According to PBEsol, Ag (Im-3m) has a near-Fermi-level density of states (DOS, window half-width ≈ 0.2 eV) of 0.283 states/eV per atom, a Fermi velocity averaged over the Fermi surface of 13.62 10⁵ m/s, an elastic constant C11 of 109.4 GPa, an elastic constant C12 of 118.8 GPa and an elastic constant C44 of 71.85 GPa.
According to PBE, CsCl-type MgRh (Pm-3m) has a near-Fermi-level density of states (DOS, window half-width ≈ 0.2 eV) of 0.628 states/eV per atom, a Fermi velocity averaged over the Fermi surface of 5.952 10⁵ m/s, a GH of 58.17 GPa, a Young's modulus E in the Hill approximation of 149.7 GPa, an elastic constant C11 of 171.5 GPa and an elastic constant C12 of 90.04 GPa.
According to PBE, NbO2 (I41/amd) has a near-Fermi-level density of states (DOS, window half-width ≈ 0.2 eV) of 0.235 states/eV per atom.
According to vdW-DF-C09, BAlSb₂ (R3m) (biaxial ε∥ = -1%, (0001) plane) has a near-Fermi-level density of states (DOS, window half-width ≈ 0.2 eV) of 0.056 states/eV per atom, a total energy per atom referenced to zero strain of 2.126 meV/atom and a mean in-plane stress σ∥ (positive = tensile) of -1.382 GPa.
At the PBEsol level, MnCuPd2 (Pmmm) (remark: not the ground state) shows a near-Fermi-level density of states (DOS, window half-width ≈ 0.2 eV) of 0.401 states/eV per atom, a Fermi velocity averaged over the Fermi surface of 4.916 10⁵ m/s, a spin polarisation near the Fermi level of -10.41 % and a largest atomic spin magnetic moment of 3.876 μ_B.
According to PBEsol, the chromium molybdenum nitride CrMoN₂ (Pmm2) has a near-Fermi-level density of states (DOS, window half-width ≈ 0.2 eV) of 0.625 states/eV per atom and a Fermi velocity averaged over the Fermi surface of 3.502 10⁵ m/s.
According to PBE, the lead bismuth tantalum oxide Pb₂BiTaO₆ (P4/mmm) (under an applied pressure of 9 GPa) has a near-Fermi-level density of states (DOS, window half-width ≈ 0.2 eV) of 0.211 states/eV per atom.
According to PBEsol, delta-Al3Ni2 (P-3m1) has a near-Fermi-level density of states (DOS, window half-width ≈ 0.2 eV) of 0.269 states/eV per atom.
At the PBE level, Ir₂Pd₄Ge₂Si (Pm) shows a near-Fermi-level density of states (DOS, window half-width ≈ 0.2 eV) of 0.413 states/eV per atom.
According to GFN1-xTB (tight binding), a two-dimensional crystal of NbSSe (both in-plane lattice constants changed by +1.5%) has a near-Fermi-level density of states (DOS, window half-width ≈ 0.2 eV) of 1.561 states/eV per atom, a total energy per atom referenced to zero strain of 3.504 meV/atom and an average in-plane stress σ2D (+ tensile, − compressive) of 1.022 N/m.
According to r2SCAN, the niobium molybdenum arsenide NbMoAs₂ (P6̄m2) (sheared by +2.4% between the [11̄00] and [112̄0] axes) has a near-Fermi-level density of states (DOS, window half-width ≈ 0.2 eV) of 0.648 states/eV per atom.
According to PBEsol, beta-Mo₂N (+1.5% axial strain in the [100] direction) has a near-Fermi-level density of states (DOS, window half-width ≈ 0.2 eV) of 0.666 states/eV per atom, a total energy per atom referenced to zero strain of 3.679 meV/atom and a uniaxial normal stress (compression negative) of 7.240 GPa.
At the PBE+SOC level, TaW2Cr2 (I4/mmm) shows a near-Fermi-level density of states (DOS, window half-width ≈ 0.2 eV) of 0.451 states/eV per atom.
At the RPBE level, Pb2NbSnO6 (P4mm) shows a near-Fermi-level density of states (DOS, window half-width ≈ 0.2 eV) of 0.155 states/eV per atom.
At the PBEsol level, intermetallic CoPt₂Ni (R3m) shows a near-Fermi-level density of states (DOS, window half-width ≈ 0.2 eV) of 1.164 states/eV per atom, a Fermi velocity averaged over the Fermi surface of 3.541 10⁵ m/s, a spin polarisation near the Fermi level of -54.72 %, a largest atomic spin magnetic moment of 1.874 μ_B, a Drude plasma energy ħω_p averaged over directions of 6.715 eV and a Drude ħω_p (ab-plane component) of 7.389 eV.
According to rVV10, the lanthanum iridium silicide LaIr₃Si₂ (P6/mmm) (biaxial ε∥ = -1%, (0001) plane) (remark: doubtful) has a near-Fermi-level density of states (DOS, window half-width ≈ 0.2 eV) of 0.332 states/eV per atom.
According to revTPSS, Nb5CN4 (R-3m) has a near-Fermi-level density of states (DOS, window half-width ≈ 0.2 eV) of 0.411 states/eV per atom.
According to PBEsol, PtPb₃Se₃Te (P4/mmm) has a near-Fermi-level density of states (DOS, window half-width ≈ 0.2 eV) of 0.374 states/eV per atom.
According to LDA (VWN)+SOC, V2MoRu (Fm-3m) (at 4.5 GPa) has a near-Fermi-level density of states (DOS, window half-width ≈ 0.2 eV) of 0.547 states/eV per atom.
According to PBE, a two-dimensional crystal of MoTiSe₃Te (using the ZrTiSe₃Te cell parameters) has a near-Fermi-level density of states (DOS, window half-width ≈ 0.2 eV) of 0.685 states/eV per atom.
According to LDA, TiMoS₃Te (P3m1) has a near-Fermi-level density of states (DOS, window half-width ≈ 0.2 eV) of 0.675 states/eV per atom and a largest atomic spin magnetic moment of 0.001 μ_B.
According to r2SCAN, intermetallic Ru₃Cu (Pmm2) (using the Ru₃Pt cell parameters) has a near-Fermi-level density of states (DOS, window half-width ≈ 0.2 eV) of 1.293 states/eV per atom and a Fermi velocity averaged over the Fermi surface of 2.707 10⁵ m/s.
At the PBE level, HfWSbP (Imm2) (+1.2% biaxial strain in the (001) plane) shows a near-Fermi-level density of states (DOS, window half-width ≈ 0.2 eV) of 0.168 states/eV per atom, a total energy per atom referenced to zero strain of 4.453 meV/atom and a mean in-plane stress σ∥ (positive = tensile) of 3.119 GPa.
At the r2SCAN level, phi-AgIn₂ (I4/mcm) (+1.6% (001) biaxial strain, out-of-plane dimension fixed) (remark: doubtful: the k-mesh, or the interpolation on it, may be too coarse) shows a near-Fermi-level density of states (DOS, window half-width ≈ 0.2 eV) of 0.398 states/eV per atom, a total energy per atom referenced to zero strain of 4.987 meV/atom and a mean in-plane stress σ∥ (positive = tensile) of 2.006 GPa.
At the r2SCAN level, hcp Y (P6₃/mmc) (biaxial ε∥ = -1.2%, (0001) plane) shows a near-Fermi-level density of states (DOS, window half-width ≈ 0.2 eV) of 1.904 states/eV per atom, a total energy per atom referenced to zero strain of 3.130 meV/atom and a mean in-plane stress σ∥ (positive = tensile) of -1.171 GPa.
According to PBE+D3, GeSi₃C₃Sn (P3m1) has a near-Fermi-level density of states (DOS, window half-width ≈ 0.2 eV) of 0.145 states/eV per atom.
According to LDA, SnHgSeTe (R3m) (remark: doubtful) has a near-Fermi-level density of states (DOS, window half-width ≈ 0.2 eV) of 0.182 states/eV per atom.
According to PBE+D3(BJ), NbSe2 (P63/mmc) (on the lattice of NbS2) has a near-Fermi-level density of states (DOS, window half-width ≈ 0.2 eV) of 0.707 states/eV per atom.
At the r2SCAN level, Ba2Zr2N3F3 (P4mm) (remark: doubtful) shows a near-Fermi-level density of states (DOS, window half-width ≈ 0.2 eV) of 0.133 states/eV per atom.
According to PBE, the barium strontium ruthenium oxide BaSrRu₂O₆ (P4/mmm) has a near-Fermi-level density of states (DOS, window half-width ≈ 0.2 eV) of 0.474 states/eV per atom and a spin polarisation near the Fermi level of -1.16 %.
Experimentally, YAl2 (Fd-3m) at ambient pressure has a melting point of 1758 K. According to r2SCAN, C15 YAl₂ (under an applied pressure of 2 GPa) has a near-Fermi-level density of states (DOS, window half-width ≈ 0.2 eV) of 0.557 states/eV per atom and a melting point of 2027 K.
According to PBE, C16 Zr₂Ni (I4/mcm) (-4.5% axial strain in the [100] direction) has a near-Fermi-level density of states (DOS, window half-width ≈ 0.2 eV) of 1.066 states/eV per atom, a total energy per atom referenced to zero strain of 7.858 meV/atom and a uniaxial normal stress (compression negative) of -2.957 GPa.